Computed values

O vacancy near the SiO2/4H-SiC interface on the polar basal-plane faces, 2.6 Å into the amorphous SiO2 from interface 2, the C face, (000-1), of 4H-SiC against SiO2, total charge 0, reaction: Si-Si + H2O → Si-OH + H-Si | RPBE (remark: one path at one site in one model; the reactants have a lower arrangement; not checked against measurements) | relative energy of the initial state (zero: separated neutral site and H2O gas molecule) 0.62 eV